- Cr(CO)6 adsorbed on the Ru(0001)(2×2)-O surface with O in hcp hollows at 1/4 ML, molecular adsorbate, areal density 0.99 nm⁻²: vdW-DF2 (remark: not checked against measurements; at best metastable, as a reacted form is lower in r2SCAN+rVV10) energy of adsorption, negative when adsorption is favorable -0.15 eV
- atomic Cl adsorbed on β-Si3N4(10-10) with 4.5 NH2 and 4.5 NH per nm², coverage 0.76 per nm²: RPBE-D3//r²SCAN+rVV10 (remark: not checked against measurements) energy of adsorption, negative when adsorption is favorable -1.82 eV, Ead referenced to 0.5 Cl2 -0.53 eV